Crystal  Case  Theory  Remark  Result
gaseous TaCl3(OiPr)2  name: trichlorodiisopropoxotantalum  ωB97X-D3(BJ)  -  Hirshfeld charge on the Ta atom 0.72 e; least positive Hirshfeld charge on one Cl atom -0.23 e; most positive Hirshfeld charge on one Cl atom -0.18 e; Hirshfeld charge on each isopropoxo ligand -0.04 e
GaAs  complex of a substitutional Be impurity at the Ga site and an As-on-Ga antisite (Be$_{\mathrm{Ga}}$–As$_{\mathrm{Ga}}$), charge -1, atom: As with 1 Be at 2.29 Å and 3 Ga at 2.45 Å, 2.3 Å from the defect  r2SCAN  -  Bader charge of As (ground state) -0.90 e; change in the Bader charge of As (from the perfect crystal) -0.23 e
the aqueous cleavage of the Al-Sb bond of AlCl2(H2O)-SbH2 (a cluster model of AlSb) by HF  3 further explicit waters, etchant at 1 mol/L, a path on which the metal first binds the new group  ωB97M-V/C-PCM//B3LYP-D4  this method missed its lab check; includes the metal's uptake of water; the metal may hold too few waters  Gibbs energy of the reactant complex relative to the separated reactants (25 °C) 2.8 kJ/mol; Gibbs energy of the first transition state relative to the separated reactants (Al-F forms and H transfer, 25 °C) 17.3 kJ/mol; Gibbs energy of the intermediate relative to the separated reactants (with the bond whole and a new group other than water on the metal, 25 °C) -29.1 kJ/mol; Gibbs energy of the second transition state relative to the separated reactants (Al-Sb breaks and 2 H transfers, 25 °C) 3.2 kJ/mol; Gibbs energy of the product complex relative to the separated reactants (25 °C) -129.4 kJ/mol
amorphous In-Ga oxide (In:Ga = 1:2)  In atom (with a share of the trapped electrons; neighbours O at 2.11, 2.13, 2.16 and 2.30 Å; nearest metal In at 2.77 Å; 2.87 Å from the defect) at interstitial H (charge -1; as a hydroxyl; nearest metals Ga at 2.4 Å, Ga at 2.4 Å, Ga at 2.5 Å, Ga at 2.7 Å and In at 2.9 Å)  LAK on r2SCAN geometries  such values missed their lab check, which had only other elements; a learned potential made the glass; metals trap two of the electrons, and in HSE06 such forms are almost never as stable as charge +1; includes a lasting rearrangement of the glass; the sign means little, as η is near 1  quadrupole coupling C_Q of ¹¹⁵In -210 MHz; field-gradient asymmetry η 0.84